Computed values

Al<sub>6</sub>W<sub>5</sub>Ru [Immm] / PET-OMat-S (machine-learned potential) / lowest optical phonon at the zone centre (negative if imaginary) 72.12 cm⁻¹
CsK2TlCl4 [P2/m] / PET-OMat-S (machine-learned potential) / lowest optical phonon at the zone centre (negative if imaginary) 26.08 cm⁻¹
Co<sub>2</sub>BC [P-6m2] / SevenNet-l3i5 (machine-learned potential) / lowest optical phonon at the zone centre (negative if imaginary) 79.11 cm⁻¹
GaAl3P2Sb2 [Amm2] / PET-MAD-S 1.6 (machine-learned potential) / lowest optical phonon at the zone centre (negative if imaginary) 49.66 cm⁻¹
AgAl3As2Se2 [P-4m2] / PET-OMat-S (machine-learned potential) / lowest optical phonon at the zone centre (negative if imaginary) 41.09 cm⁻¹
Rb<sub>2</sub>InBiBr<sub>6</sub> [Fm-3m] / PBEsol / lowest optical phonon at the zone centre (negative if imaginary) -33.18 cm⁻¹ / onset of strong absorption (10 per μm) 1.324 eV / reflectance at 589 nm 32.78 % / refractive index at 589 nm 2.557 / extinction coefficient at 589 nm 1.601 / refractive index at 193 nm 1.816
CsAgF<sub>4</sub> [P4/mmm] / LDA / lowest optical phonon at the zone centre (negative if imaginary) 23.81 cm⁻¹
YPt<sub>2</sub>NiGa<sub>4</sub> [R-3m] / SevenNet-l3i5 (machine-learned potential) / lowest optical phonon at the zone centre (negative if imaginary) 51.23 cm⁻¹
C<sub>4</sub>H<sub>5</sub>BrClN<sub>3</sub> [P-1], at p = 1.5 GPa / rVV10 / lowest optical phonon at the zone centre (negative if imaginary) 58.66 cm⁻¹
PtCu3 [Pm-3m] / PBEsol / lowest optical phonon at the zone centre (negative if imaginary) 143.8 cm⁻¹
Cs<sub>2</sub>PdH<sub>6</sub> [Fm-3m] / PBEsol / lowest optical phonon at the zone centre (negative if imaginary) 56.94 cm⁻¹ / mean electronic relative permittivity 2.901 / long-wavelength refractive index (mean over directions) 1.703 / birefringence (extraordinary less ordinary index) 0.000
LuCu<sub>2</sub>Al<sub>3</sub> [P6/mmm] / PET-OMat-S (machine-learned potential) / lowest optical phonon at the zone centre (negative if imaginary) 105.3 cm⁻¹